Computed values

[HSE] alpha-aluminum oxide (#167), F_O–Zr_Al complex, charge +1, spin 1/2, about C1 symmetry, nucleus: O with 4 Al at 1.89 to 2.02 Å, 3.04 Å from the atom with the most spin: p-projected spin magnetization within the atom's PAW sphere = 0.004 electrons
[HSE] wurtzite gallium nitride, Ca_Ga–In_Ga complex, charge 0, spin 1/2, about C1 symmetry, nucleus: N with 3 Ga at 1.95 to 1.98 Å and 1 Ca at 2.26 Å, with the most spin: p-projected spin magnetization within the atom's PAW sphere = 0.506 electrons